Computed values

With HSE06-D3(BJ)//r2SCAN+rVV10, we obtain for a neutral Sb atom on N's site in H-covered GaN(0001) (H on three top atoms in four, 1.05 nm² cell) (remark: r2SCAN+rVV10 missed its lab check; includes a rearrangement of the surface) a segregation energy from layer 6 to layer 4, negative if favorable of -0.55 eV.